Calculated properties

BaCaNbO6Ti in #99 / DFT-PBE (remark: doubtful: the cell and its end members may not have kept one structure) / mixing enthalpy with respect to P4/mmm Ba2TiNbO6 and P4/mmm Ca2TiNbO6 -1.494 meV atom⁻¹
MoN2V in #187 / DFT (LDA) (remark: doubtful: it includes the strain energy of another functional's geometry) / ΔHf -1.28 eV atom⁻¹
CrMoN2 in #194, (10-10) face, 7.2 Å film / DFT-PBE (remark: doubtful) / DOS within ~0.2 eV of EF 0.837 states/eV per atom
Se4TaW in #12 / PBE+D3(BJ) (remark: doubtful) / DOS within ~0.4 eV of EF 0.449 states/eV per atom
MnSe in #166, iodine substitutional on selenium (I_Se), 1 in 14 / DFT-PBEsol / substitutional energy 0.90 eV
PW, thin film exposing the (100) face, about 11 Å thick, with N for the outermost P / DFT (LDA) / workfunction 5.05 eV
CuAl4 in Immm, (001) surface, 14.0 Å film / DFT-r2SCAN / DOS within ~0.2 eV of EF 0.405 states/eV per atom
Ta2S5 in Pmmn, (010) surface, 14.6 Å film / DFT-PBEsol / average nearest-neighbor distance ⟨dNN⟩ 2.267 Å / distance between the top and bottom atomic planes of the slab 13.15 Å / shortest interatomic distance 2.166 Å
Cl6LuY in #5 / PBE+D3(BJ) / average interlayer distance d 5.969 Å
Ti2N2ClBr in Pmm2 / PBE+D3(BJ) / ΔHf -1.57 eV atom⁻¹
C2SiZr in #186, scandium substitutional on zirconium (Sc_Zr), 25% Sc / DFT-PBE (remark: doubtful) / net spin magnetization integrated over the cell 0.394 Bohr magnetons / highest spin moment of any atom 0.177 Bohr magnetons
MgZnO2 in P3m1, neutral Mg vacancy, under +2% of biaxial strain in the (0001) plane, 36-atom cell, from the pure elements / DFT-PBEsol / defect formation energy 8.45 eV
BiIn, thin film exposing the (100) face, about 10 Å thick / DFT-PBE / workfunction 3.96 eV
Mg5O6Zn in #157 / HSE03 / calculated E_gap 4.42 eV
Cr2Hf3N8Ti3 in #71 / DFT-r2SCAN / magnetic moment 0.35 Bohr magnetons per atom
As5O9Rb3 in #157, neutral rubidium vacancy defect (v_Rb), 34-atom cell / DFT-PBEsol / mean outward relaxation of the nearest neighbours around the defect 0.088 Å / largest displacement magnitude among host-lattice atoms 0.429 Å